Simulation summary

We ran HSE on RhCo5 (P-62m) (remark: doubtful: it relaxed to a cell whose proportions differ from the given one's by over 8%) and found that its formation energy from the elements is -0.07 eV/atom.
When orthorhombic LiAgScAlSe4 (Ama2) is calculated with GGA-PBEsol, the formation energy from the elements is -0.92 eV/atom.
When In2AlF6 (C2/m) is calculated with mBEEF (remark: doubtful: it includes the strain energy of another functional's geometry), the formation energy from the elements is -2.89 eV/atom.
When tetragonal MgCoIr2B (P4/mmm) is calculated with r²SCAN, the formation energy from the elements is -0.21 eV/atom.
We ran GAM on monoclinic Cu3Al2InSe6 (C2) (remark: doubtful: it includes the strain energy of another functional's geometry) and found that its formation energy from the elements is -0.15 eV/atom.
We ran HSE on hexagonal Ca3Ag3As2Sb (P-62m) (remark: doubtful: it includes the strain energy of another functional's geometry) and found that its formation energy from the elements is -0.86 eV/atom.
We ran r2SCAN-L on Ag2CoSiTe4 (I-42m) (remark: doubtful: it includes the strain energy of another functional's geometry) and found that its formation energy from the elements is -0.03 eV/atom.
We ran r²SCAN on trigonal Ta4V6SnSi (P-3m1) and found that its formation energy from the elements is -0.22 eV/atom.
We ran PET-OMat-S (machine-learned potential) on monoclinic SrFeAl2 (P21/m) and found that its formation energy from the elements is -0.10 eV/atom.
We ran HSE on orthorhombic U3O8 (Cmmm) (initial structure: C222) (remark: doubtful: it includes the strain energy of another functional's geometry) and found that its formation energy from the elements is -3.44 eV/atom. Experimentally, U3O8 (Amm2) has a formation enthalpy of -3535 kJ/mol (298 K).
We ran RPA@r2SCAN on trigonal Na2AgF3 (P-3m1) and found that its formation energy from the elements is -2.32 eV/atom.
We ran GGA-PBEsol on hexagonal LaPd3Ni2 (P6/mmm) and found that its formation energy from the elements is -0.43 eV/atom.